HSE12 gives a free-standing 2D crystal of monoclinic PtSSe in C2/m, #12 (2 ML) a calculated band gap of 1.6 eV.
PBEsol predicts that Sn2GeSi in P21/m has a formation energy of 0.1 eV/atom.